First-principles data

compound	symmetry	system	method	remark	result
C-type Y₂O₃	-	N_O	r2SCAN meta-GGA	the spin is unsure	number of unpaired electrons in the +3 charge state 2; number of unpaired electrons in the +2 charge state 1; number of unpaired electrons in the 0 charge state 1; number of unpaired electrons in the -1 charge state 0.0; N site-projected magnetic moment inside the PAW augmentation sphere, defect charge +3 0.89 μ_B; N site-projected magnetic moment inside the PAW augmentation sphere, defect charge +2 0.47 μ_B
the reaction CH2CCHCCH2* → CH2CCHCCH* + H* on Mo(111)	-	-	rev-vdW-DF2	-	C–H distance in the transition state, breaking bond 1.50 Å; absolute value of the transition-state imaginary frequency, frozen slab 793 cm^-1; net Bader charge of the adsorbate at the transition state -2.04 e; zero-point vibrational energy correction to the forward reaction barrier -0.15 eV
SiO₂/4H-SiC stack with (0001) and (000-1) interfaces	-	added N atom (bonded to 3 Si at 1.71 to 1.76 Å; 4.1 Å into the 4H-SiC from the interface at the Si face (0001) of 4H-SiC) at a C vacancy with 3 N in place of 3 Si beside it (charge -3; 3.8 Å into the 4H-SiC from the interface at the Si face (0001) of 4H-SiC) in a stack	HSE06 hybrid DFT	one small model of the interface; includes a wider rearrangement of the stack; atoms move off their sites	ground-state N partial charge from intrinsic atomic orbitals -1.05 e
Hf–O bond cleavage in Hf(OH)₃-OHf(OH)₃ (a cluster model of HfO₂) by HF₂⁻ in aqueous solution	-	1 M etchant, 3 extra explicit solvent waters, competing path to the lowest found, bond from metal to incoming group forms first	r2SCAN-D4/SMD//B3LYP-D4	this method missed its lab check; the metal has fewer neighbors than in many solids, so may react far more easily than its film; the metal may hold too few waters; ωB97M-V's barriers on metals are below measured ones; forms with a further bridge, which can be much lower, were left out	Gibbs free energy barrier at 25 °C (largest rise from the reactants or any preceding minimum) 45.1 kJ/mol
TiN(111) + 1 ML O (next-layer N sites) + 1/3 ML H (on O)	-	reaction OH* + Hacac → acac* + H2O (Hacac = acetylacetone (enol)), 0.93 nm² supercell, gas pressure 10 Pa	transition-state theory on optB88-vdW//r2SCAN+rVV10	r2SCAN+rVV10 missed its lab check on sticking probabilities; a higher saddle may lie on the way	log10 of the net rate per site in s⁻¹ at 150 °C, ignoring competing reactions -23.6; log10 of the net rate per site in s⁻¹ at 250 °C, ignoring competing reactions -19.2; log10 of the net rate per site in s⁻¹ at 350 °C, ignoring competing reactions -16.2; log10 of the net rate per site in s⁻¹ at 450 °C, ignoring competing reactions -14.0
gas-phase HCl activation by Ir(CH₂CHCH₂)(CO)₂ through oxidative addition to yield IrH(CH₂CHCH₂)Cl(CO)₂	-	-	ωB97M-V//ωB97X-D3(BJ)	this method missed its lab check on activation energies	ΔH‡ (298 K, singlet path, vs. separated reactants) 36.7 kJ/mol
Ru(0001): cyclo[C(CH₂CH₃)CH₂CH₂CH₂CH]* → cyclo[C(CH₂CH₃)CH₂CH₂CHCH]* + H*	-	-	harmonic transition-state theory on RPBE//rev-vdW-DF2	-	log10(k_rev/s⁻¹) at 300 °C, per site at unit coverages 7.9; log10 of the reactive sticking probability at 300 °C -9.3
cubic ZnSe (zinc selenide)	F4̄3m	perfect 0° (screw) dislocation, Burgers vector 1/2⟨110⟩, line along ⟨110⟩, core structure: shuffle set, in the middle of a six-membered ring, dipole array with cores 20 Å apart	dielectric-dependent r2SCAN hybrid on r2SCAN geometries	the same calculation in r2SCAN missed its lab check	E_core − E_core(lowest structure in r2SCAN) 0.000 eV/Å
otherwise clean Si₀.₅Ge₀.₅(001)(2×1) of an unrelaxed epilayer lattice-locked to silicon, −2.0% biaxial strain	-	reaction SiHCl2* → SiCl2* + H* (decomposition of an adsorbed fragment; the group's H moves to a surface Si atom that is three or more bonds from its site, and its Si atom bonds to a surface Ge atom that is two bonds from its site) at the two atoms of one dimer (Si-SiHCl2 and Si-H), surface cell area 2.36 nm²	HSE06-D3(BJ)//r2SCAN+rVV10	r2SCAN+rVV10 missed its lab check on barriers; a lower path may exist; one random arrangement of the alloy; the reference surface relaxed to a lower form	barrier height 1.94 eV; reverse activation barrier E_a(rev) 2.37 eV
orthorhombic Ta₃N₅ (tantalum nitride)	Cmcm	Cuᵢ	HSE06 hybrid DFT	a lower state may be missing; less sure for a partly filled d or f shell; this method missed its lab check	double donor level (+/2+) above E_v 0.56 eV; double donor level (+/2+) below E_c 1.71 eV
aqueous-phase reaction between NH₃ and SiH(SiH₃)₃ forming SiH(NH₂)(SiH₃)₂ and SiH₄	-	1 M undissociated species in pure water, implicit solvent only	ωB97M-V/C-PCM//B3LYP-D4	checked against only a few measurements	Gibbs free energy of reaction at 25 °C -23.6 kJ/mol
amorphous Al₂O₃ capped with amorphous HfO₂	-	Hf atom (bonded to 7 O at 1.99 to 2.62 Å; 0.3 Å into the amorphous HfO2 from the interface) in a stack	PBEsol ΔSCF on HSE06 geometries	atoms' shifts narrowly missed their lab check; one small model of the interface; the frozen core made Hf's shifts 21% too large in test molecules	ΔE_B(Hf 4f) referenced to the average line position inside the a-HfO₂ layer 0.56 eV; initial-state component of the hafnium 4f chemical shift from the mean peak position inside the amorphous HfO₂ 0.46 eV; electronic relaxation contribution to the Hf 4f BE shift from the average over interior hafnium atoms of the amorphous HfO₂ 0.10 eV
wurtzite Al0.67Sc0.33N with Ti on 18.8% of the cation sites and compensating vacancies on 6.25% of the cation sites	-	stress-free, one quasi-random Al20Sc16Ti9N48 cell	r2SCAN+rVV10	-	average Z*_Born(N) for directions perpendicular to c -2.95 e; mean c-axis Born effective charge of N -3.43 e
InGaZnO₄ with an amorphous structure	-	Zn atom (bonded to 4 O; 2.34 Å from the defect) at interstitial H (charge +1; as a hydroxyl; nearest metals Zn at 2.3 Å, In at 2.5 Å, Zn at 2.6 Å, Ga at 2.6 Å and Zn at 2.8 Å)	r2SCAN meta-GGA	such values missed their lab check; a learned potential made the glass	QCC C_Q for Zn-67 30.6 MHz; EFG asymmetry parameter η 0.83
reaction Rh(cod)(Cp)* + O* → Rh(cyclo[CH2CH2CHCHCH2CHCHCH])(Cp)* + OH* on Rh(111)	-	cod: 1,5-cyclooctadiene	r2SCAN+rVV10//rev-vdW-DF2	the same calculation in rev-vdW-DF2 missed its lab check; DFT didn't follow the whole path; the slab's lower magnetic state isn't used	activation energy relative to the separately adsorbed reactants 1.43 eV
reaction Ir(cod)(Cp)* + O* → Ir(cyclo[CCHCHCHCH])(cod)* + OH* on Ir(111)	-	cod: 1,5-cyclooctadiene	harmonic transition-state theory on optB88-vdW//rev-vdW-DF2	the same calculation in rev-vdW-DF2 missed its lab check on barriers; a lower path, on which other bonds change too, may exist; only an estimate, as no saddle converged	200 °C forward rate constant per site at unit coverages, log10(k/s⁻¹) 6.0; 300 °C forward rate constant per site at unit coverages, log10(k/s⁻¹) 7.3; 400 °C forward rate constant per site at unit coverages, log10(k/s⁻¹) 8.2; log10(k_rev/s⁻¹) at 300 °C, per site at unit coverages -12.5